* perovskite CMgNi3: r2SCAN formation energy -0.11 eV per atom
* Cr2HfInSe8Tl2 (space group #12): r2SCAN B0 32 GPa
* Al13Ti4Zr3 (space group #123): r2SCAN shear modulus μ 78 GPa, Young modulus 190 GPa
* CCa2Ge3Th3 (space group #193): r2SCAN mean atomic volume 24.4 A^3/atom
* O11Sr4Ti4 (space group #38), (100)-oriented surface: r2SCAN (remark: on (100), C next to Sr, H to Sr and Ti) Ea(CH4* dissociation, r2SCAN) 1.23 eV, dissociative adsorption barrier of gas-phase CH4 (r2SCAN) 1.03 eV, DFT-r2SCAN transition-state energy for bond cleavage in CH4 1.03 eV
* NaHfAu2 (space group P4/nmm): r2SCAN shear modulus μ 19 GPa, Young modulus 47 GPa
* BaNb2O6 (space group #147), (01-11)-oriented surface: r2SCAN E_vac − E_VBM 7.28 eV
* Be2GeSiAs4 (space group I-4), (110) surface: r2SCAN specific surface energy 0.96 J m⁻²
* Cu2NiSi (space group #216): r2SCAN shear modulus μ 37 GPa, Young modulus 105 GPa
* In3AsSe6 (space group P-1), element: In: r2SCAN, with a core hole mean In 3d5/2 core-level binding energy from core-hole calculations 444.17 eV, site-to-site spread in In 3d5/2 binding energy (max − min) 0.25 eV
* Al3BaPt (space group #107), (110)-oriented surface: r2SCAN specific surface energy 0.93 J m⁻²
* HfHo2Os2Re6Sc (space group #156): r2SCAN (remark: 4f moments left out) magnetic moment 0.00 μB per atom
* AcTe3 (space group #63), (010)-oriented surface: r2SCAN+D4 workfunction 5.32 eV
* Ga3NaO5 (space group #12), (20-1)-oriented surface: r2SCAN specific surface energy 0.81 J m⁻²
* NPSc2 (space group #194), (10-10)-oriented surface: r2SCAN workfunction 4.31 eV
* LuYAl2O6 (space group P21/m): HSE06 calculated direct band gap 7.68 eV, calculated Eg (with SOC) 7.62 eV
* CsHfLiTe3 (space group #63), (011)-oriented surface, slab: large: the study of adsorption in HSE06+D4 (starting from r2SCAN+rVV10's structures) CO adsorption energy (HSE06+D4) -0.88 eV
* Fe5O7 (space group #8): r2SCAN+U magnetic moment 0.33 μB per atom
* Al3SiSr (space group #129): PBEsol formation energy -0.25 eV per atom
* Al3C4Zr2 (space group #194): r2SCAN elongation of the equilibrium crystal habit 1, ECS flatness 1.16, mean specific surface energy of the Wulff polyhedron 2.07 J m⁻², formation energy at a particle size of 5 nm -0.398 eV per atom
* NbS3Ta (space group #36): r2SCAN mean atomic volume 18.4 A^3/atom
* BiTe17Zr9 (space group #156), (0001)-oriented surface, slab: large: r2SCAN r2SCAN Ead(N2) -0.02 eV
* H3Li3Pd2 (space group #139): r2SCAN magnetic moment 0.00 μB per atom
* Br2I2Th (space group #12): r2SCAN+D4 theoretical density 5.27 g/cm3, decomposition energy (negative if stable) 32 meV per atom